Computed values

amorphous (HfO2)0.52(ZrO2)0.31(SiO2)0.17 | r²SCAN+rVV10 (remark: a learned potential made the glass) | mean Born effective charge of hafnium: 4.96 e | mean Born effective charge of oxygen: -2.37 e | mean Born effective charge of silicon: 3.60 e | mean Born effective charge of zirconium: 5.05 e